Computed values

Within HSE06, a (010) surface slab of BeZnS2 (slab thickness ca. 7 Å, Miller indices {110} referred to the underlying cubic lattice) is found to have an electron affinity of 2.86 eV.
the (11-20) Hf4C3 surface (R-3m) (film 4.9 angstroms in thickness) was studied in LDA (remark: doubtful: it includes the strain energy of another functional's geometry), where its surface energy equals 3.49 J/m2.
Within HSE06, a Cu-on-Ru substitution (4-fold site) in Y3Ru3Ga8 (C2/m) (sublattice concentration 1/6) is found to have a density of states within about 0.4 eV of the Fermi level of 0.387 states/eV per atom.
the (110) Nb2RuTe4 surface (C2/m) (film 3.5 angstroms in thickness) was studied in r²SCAN, where its mean distance to the nearest neighbour equals 2.673 Å, its distance between the film's outermost nuclei equals 3.106 Å and its shortest distance between two atoms equals 2.662 Å.
Within PET-OMAD-S (machine-learned potential), a neutral Ti self-interstitial in Ti6N2O (P-31m) (27-atom cell, chemical potentials of the pure elements) is found to have a formation energy of 4.75 eV.
Within v2-sregTM, a (010) surface slab of IrTe5 (ca. 8 Å thick) is found to have a work function of 4.82 eV.
A Se-on-O substitution (site 5 of 8) in ScAlNb2O8 (Cm) (sublattice concentration 1/32) was studied in r²SCAN-L, where its calculated widest gap near the Fermi level equals 1.815 eV and its calculated gap between filled and empty levels equals 1.815 eV.
Within r²SCAN, a neutral Sn self-interstitial in Sn2SiGeO8 (C2) (24 atoms per supercell) is found to have a largest shift of a host atom of 0.763 Å.
Within r²SCAN, a neutral Li interstitial in Ba2ZnN2 (I4/mmm) (25-atom cell, from the pure elements) is found to have a formation energy of 0.77 eV.
Pb2Zr3O8 (C2/m) was studied in PBEsol, where its mean electronic relative permittivity equals 5.023 and its long-wavelength refractive index (mean over directions) equals 2.241.
ordered Cs0.5K0.5Au (P4/mmm) was studied in r²SCAN, where its density equals 6.670 g/cm³, its mean distance to the nearest neighbour equals 3.577 Å, its mean distance from Cs to its 8 nearest neighbours equals 3.577 Å and its mean distance from K to its 8 nearest neighbours equals 3.577 Å.
A Sn-on-Pb substitution (site 3 of 3) in Pb3HfZr2O9 (P3m1) (sublattice concentration 1/9) was studied in r²SCAN, where its substitution energy equals 0.29 eV.
Within r²SCAN+rVV10, a 2D sheet of MnPd2O6 (P-31m) (1 ML) is found to have a hole mass (harmonic mean over directions) of 5.471 m_e and a largest spin moment on one atom of 2.683 μB.
the (110) Mg3ScNi4 surface (P4/mmm) (film 10.9 angstroms in thickness) was studied in r²SCAN+rVV10, where its calculated band gap equals 0.00 eV.
Within optB88-vdW, a neutral Se vacancy (site 3 of 5) in HfSn3S3Se5 (P3m1) (36-atom cell, from the pure elements) (remark: doubtful: it includes the strain energy of another functional's geometry) is found to have a formation energy of 0.92 eV.
Within HSE06, a neutral H interstitial in SrY2Te4 (P2/m) (28-atom cell) is found to have a calculated widest gap near the Fermi level of 1.442 eV and a calculated gap between filled and empty levels of 0.000 eV.